Simulation summary

1. Co₃Ge₂Sn₂ (space group Immm): HLE17 density of states within about 0.2 eV of the Fermi level 0.461 states/eV per atom, spin polarisation near the Fermi level 10.95 %, largest spin moment on one atom 1.045 μB
2. PbSr₂ (space group Fm3̄m): DFT (PBEsol) elastic constant C44 12.72 GPa, Poisson's ratio (Hill average) 0.245, longitudinal speed of sound in a polycrystal 3.007 km/s, transverse speed of sound in a polycrystal 1.746 km/s, elastic Debye temperature 165.4 K